compound & space group & theory & result \\
\hline
CaTiS3 & P1 & r²SCAN shifted to the HSE06 gap & theoretical offset of the absorption onset above the band gap 0.11 eV; energy at which direct absorption first reaches 10 per micrometre 2.10 eV; direct optical absorption coefficient α at λ = 589 nm 10 per μm; ideal solar cell efficiency for a 0.5 μm thick absorber with direct absorption only 24.4 % \\
TiTa8 & I4/mmm & r2SCAN & theoretical band gap 0.00 eV \\
Co2FeF6 & C2/m & r²SCAN+U & E_f -2.39 eV/atom \\
TiVRu & Cmcm & r2SCAN & E_f -0.49 eV/atom \\
CaPd2GaSi & P4/nmm & r2SCAN & unscreened free-carrier plasma energy ħω_p 5.59 eV; minimum unscreened ħω_p over polarizations 4.99 eV; energy of the lowest-lying plasmon 14.21 eV; plasmonic quality factor −ε_1/ε_2 at 633 nm 1.4; solar absorptance α_s (opaque) 26 %; light transmittance τ_v of a 10 nm layer 42 % \\
CaMgB12 & P4/mmm & r2SCAN & energy separation between the two highest valence bands 0.14 eV \\
Hf6Ni7Ga16 & Fm-3m & r2SCAN & volume-normalised absorption cross-section of a small spherical particle in water over 400–700 nm 13 μm²/μm³; volume-normalised absorption cross-section of a small spherical particle in water over 700–1350 nm 3.9 μm²/μm³ \\
CaPdIn & P-62m & r2SCAN & Ca 3d projected DOS at the Fermi level (states/eV per Ca atom) 0.43; Pd 4d projected DOS at the Fermi level (states/eV per Pd atom) 0.24; In 5s projected DOS at the Fermi level (states/eV per In atom) 0.071; In 5p projected DOS at the Fermi level (states/eV per In atom) 0.88 \\
Ca2Pt3Al4Ge & P-4m2 & r2SCAN & ε″ (interband, 3 eV) 6.0; ε″ (interband, 5 eV) 6.4 \\
Ag2Nb3TeS6 & Amm2 & r2SCAN & mean Bader basin volume V_Bader of Ag 21.5 Å3; mean Bader basin volume V_Bader of Nb 12.9 Å3; mean Bader basin volume V_Bader of Te 30.7 Å3; mean Bader basin volume V_Bader of S 20.8 Å3 \\
ordered Ba3SiI1.5Cl0.5 & C2/m & r²SCAN+rVV10 & Ba 5d projected DOS at the Fermi level (states/eV per Ba atom) 0.11; Si 3p projected DOS at the Fermi level (states/eV per Si atom) 0.34; I 5p projected DOS at the Fermi level (states/eV per I atom) 0.005; Cl 3p projected DOS at the Fermi level (states/eV per Cl atom) 0.001 \\
Sr2AgSbO6 & P2_1/c & r2SCAN & mean Bader charge on silver atoms 1.16 e; mean Bader charge on strontium atoms 1.63 e; mean Bader charge on antimony atoms 3.01 e; mean Bader charge on oxygen atoms -1.24 e \\
Te6O11Br2 & Cmcm & r²SCAN+rVV10 & number of 2p electrons per oxygen atom in filled states 4.9; band center ε_2p − E_VBM of occupied O states -3.22 eV \\
C6H12MnO14P2 & P-1 & r²SCAN+U+rVV10 & energy separation to the next valence band of the same spin 0.38 eV; energy separation between the spin-up and spin-down valence-band maxima 1.09 eV \\
CaMg8Zn4 & I4/mmm & r2SCAN & DOS(E_F) 0.30 per eV per atom \\
Nb3VB7 & Cmcm & r2SCAN & ω_p 3.57 eV; √⟨v_F²⟩ 4.37 ×10⁵ m/s; product of electrical resistivity ρ and carrier mean free path λ 18.2 ×10⁻¹⁶ Ω m²; min. plasma freq. 3.12 eV; largest intraband plasma frequency 4.07 eV; figure of merit ρλ along the optimal transport axis 14.1 ×10⁻¹⁶ Ω m² \\